tetragonal La2Rh3IrGe4 (P-4m2) / r²SCAN / bulk modulus 145 GPa
orthorhombic Hf2CuSi4 (Cmcm) / r²SCAN (remark: metallic, and in good metals electrons carry most of the heat) / electronic thermal conductivity by Wiedemann Franz at 300 K 30 W/(m K) / bulk over shear modulus 1.40 / longitudinal sound speed 5.80 km/s / transverse sound speed 3.51 km/s / mean sound speed 3.87 km/s / Debye temperature 462 K / minimum lattice thermal conductivity 1.1 W/(m K)
monoclinic ZnV3O(PO4)3 (P21/m) / r²SCAN+U / other spins edge below the valence band top 0.35 eV / other spins edge above the conduction band bottom 0.37 eV
hexagonal BaPdAu (P-6m2) / r²SCAN / quadrupole coupling size (Pd) 127 MHz / highest NQR line (Pd) 38.1 MHz